Computed values

transition-state theory on rev-vdW-DF2//r²SCAN+rVV10 gives trichloro(cyclopentadienyl)hafnium adsorbed on a full inhibitor layer of acetylacetone (enol) (bound by Hacac + NH2* → C5H7O2* + NH3; 3.4 per nm²) on amorphous Si3N4 with 4.3 NH2 and 4.3 NH per nm² (1.16 nm² cell, gas at 10 Pa) (remark: not checked against measurements; one patch of a glass that a learned potential made; the slab has a lower form; with estimated vibrations) a common logarithm of the fraction of sites occupied by the intact molecule at equilibrium at 250 °C, disregarding reactions of -7.2.
transition-state theory on optB88-vdW//r²SCAN+rVV10 predicts that bis(2,4-dimethylpentadienyl)ruthenium adsorbed on a full inhibitor layer of (dimethylamino)trimethylsilane (bound by SiMe3(NMe2) → SiC5H14N* + ½ H2; 1.9 per nm²) on clean (0001) facet of Ru (lateral cell area 1.57 nm², under 10 Pa of gas) (remark: not checked against measurements; with estimated vibrations) has a common logarithm of the fraction of sites occupied by the intact molecule at equilibrium at 250 °C, disregarding reactions of -9.9.
transition-state theory on rev-vdW-DF2//r²SCAN+rVV10 predicts that tricarbonyl(trimethylenemethane)ruthenium adsorbed on a full inhibitor layer of acetylacetone (enol) (bound by Hacac → C5H7O2* + ½ H2; 3.3 per nm²), less one molecule per cell, on bare Mo(110) (1.54 nm² cell, gas at 10 Pa) (remark: not checked against measurements; it binds more strongly between the inhibitors; rates may be too high at low temperature; with estimated vibrations) has a common logarithm of the fraction of sites occupied by the intact molecule at equilibrium at 250 °C, disregarding reactions of -9.7.
transition-state theory on rev-vdW-DF2//r²SCAN+rVV10 gives tricarbonyl(trimethylenemethane)ruthenium adsorbed on a full inhibitor layer of acetic acid (bound by AcOH + OH* → C2H3O2* + H2O; 5.4 per nm²) on amorphous Al2O3 with 7.2 OH per nm² (1.11 nm² cell, gas at 10 Pa) (remark: not checked against measurements; one patch of a glass that a learned potential made; the reference layer relaxed to a lower form; the slab has a lower form; with estimated vibrations) a common logarithm of the fraction of sites occupied by the intact molecule at equilibrium at 250 °C, disregarding reactions of -10.3.
transition-state theory on optB88-vdW//r²SCAN+rVV10 gives HfCl4 adsorbed on a full inhibitor layer of ethanol (bound by EtOH + OH* → C2H5O* + H2O; 5.6 per nm²) on Cu<sub>2</sub>O(100) with a bridging OH density of 5.6 nm⁻², as a model of the native oxide on Cu (lateral cell area 1.43 nm², under 10 Pa of gas) (remark: not checked against measurements; with estimated vibrations) a common logarithm of the fraction of sites occupied by the intact molecule at equilibrium at 250 °C, disregarding reactions of -9.0.
transition-state theory on ωB97M-V//r²SCAN+rVV10 gives tricarbonyl(trimethylenemethane)ruthenium adsorbed on a full inhibitor layer of ethanol (bound by EtOH + OH* → C2H5O* + H2O; 4.1 per nm²), less one molecule per cell, on a-TiO<sub>2</sub> with a surface OH coverage of 4.1 per nm² (lateral cell area 1.46 nm², under 10 Pa of gas) (remark: not checked against measurements; one patch of a glass that a learned potential made; with estimated vibrations) a common logarithm of the fraction of sites occupied by the intact molecule at equilibrium at 250 °C, disregarding reactions of -7.7.
transition-state theory on r²SCAN+rVV10 gives tetrakis(ethylmethylamido)hafnium adsorbed on a full inhibitor layer of butylphosphonic acid (bound by BuPO3H2 → PC4H10O3* + ½ H2; 5.4 per nm²), less one molecule per cell, on clean (110) facet of W (lateral cell area 1.48 nm², under 10 Pa of gas) (remark: not checked against measurements; the reference layer relaxed to a lower form; with estimated vibrations) a common logarithm of the fraction of sites occupied by the intact molecule at equilibrium at 250 °C, disregarding reactions of -10.7.
transition-state theory on HSE06-D3(BJ)//r²SCAN+rVV10 predicts that bis(ethylcyclopentadienyl)ruthenium adsorbed on a full inhibitor layer of acetylacetone (enol) (bound by Hacac + OH* → C5H7O2* + H2O; 3.1 per nm²) on a-Ta<sub>2</sub>O<sub>5</sub> with a surface OH coverage of 4.7 per nm² (lateral cell area 1.27 nm², under 10 Pa of gas) (remark: not checked against measurements; crowded by its periodic images; one patch of a glass that a learned potential made; the slab has a lower form; with estimated vibrations) has a common logarithm of the fraction of sites occupied by the intact molecule at equilibrium at 250 °C, disregarding reactions of -6.1.
transition-state theory on optB88-vdW//r²SCAN+rVV10 gives bis(ethylcyclopentadienyl)ruthenium adsorbed on a full inhibitor layer of butanethiol (bound by BuSH → C4H9S* + ½ H2; 6.1 per nm²) on clean (111) facet of Cu (lateral cell area 1.48 nm², under 10 Pa of gas) (remark: not checked against measurements; with estimated vibrations) a common logarithm of the fraction of sites occupied by the intact molecule at equilibrium at 250 °C, disregarding reactions of -8.9.
transition-state theory on rev-vdW-DF2//r²SCAN+rVV10 predicts that bis(cyclopentadienyl)dihydridomolybdenum adsorbed on OH-terminated a-MoO<sub>3</sub> (4.1 OH/nm²) as a model for molybdenum native oxide (lateral cell area 1.46 nm², under 10 Pa of gas) (remark: not checked against measurements; one patch of a glass that a learned potential made) has a common logarithm of the fraction of sites occupied by the intact molecule at equilibrium at 250 °C, disregarding reactions of -0.5.
transition-state theory on r²SCAN+rVV10 gives (dimethylamino)trimethylsilane adsorbed on Si(110), with one H on each top Si atom (1.25 nm² cell, gas at 10 Pa) (remark: not checked against measurements) a common logarithm of the fraction of sites occupied by the intact molecule at equilibrium at 250 °C, disregarding reactions of -9.4.
transition-state theory on r²SCAN+rVV10 predicts that MoO2Br2 adsorbed on a full inhibitor layer of acetic acid (bound by AcOH → C2H3O2* + ½ H2; 5.6 per nm²) on clean TiN(100) surface (lateral cell area 1.78 nm², under 10 Pa of gas) (remark: not checked against measurements; the adsorbed precursor is ionized, so this holds only at about one per cell; with estimated vibrations) has a common logarithm of the fraction of sites occupied by the intact molecule at equilibrium at 400 °C, disregarding reactions of -7.4.